Nd-Ir compound Nd5Ir3 in P4/ncc, recoil-free γ-ray resonance absorption by iridium-193
functional: DFT (r2SCAN)
average isomer shift relative to Ir metal: 2.35 mm/s

cesium manganese tin oxide (CsMnSn3O8) in P1
functional: r2SCAN+U
mean net atomic charge of Cs from Bader analysis: 0.87 e
mean net atomic charge of Mn from Bader analysis: 1.85 e
mean net atomic charge of Sn from Bader analysis: 2.55 e
mean net atomic charge of O from Bader analysis: -1.30 e

Ba2ScMg2Bi4 in C2/m
functional: r2SCAN+rVV10
lightness (L*): 70
a* (CIELAB colour): 0.00
CIELAB b* (+ yellow, − blue): -4
CIELAB chroma C*: 4

CaCN2 in R-3m
functional: DFT (r2SCAN)
average volume of calcium atoms by Bader partitioning: 12.4 Å³
average volume of carbon atoms by Bader partitioning: 7.5 Å³
average volume of nitrogen atoms by Bader partitioning: 19.0 Å³

MgRu5Al6 in Immm
functional: DFT (r2SCAN)
absorptive part ε2 of the interband dielectric function averaged from 800 to 2500 nm: 24

NdCdPO in R-3m
functional: r2SCAN shifted to the HSE06 gap
remark: 4f levels left out
calculated absorption onset energy minus bandgap: 0.79 eV
threshold energy for direct absorption of 10 per micrometer: 3.03 eV
coefficient of direct absorption for 589 nm light: 0.19 per μm
photovoltaic efficiency limit of a 0.5 μm film from direct optical transitions: 8.4 %

silver copper selenide (AgCu3Se2) in C2/m
functional: DFT (r2SCAN)
NN Cu–Se separation: 2.35 angstrom
NN Ag–Cu separation: 2.73 angstrom

magnesium tantalum boride (MgTa2B6) in P6/mmm
functional: DFT (r2SCAN)
C11: 634 GPa
C12: 84.9 GPa
C13: 121 GPa
C33: 473 GPa
C44: 238 GPa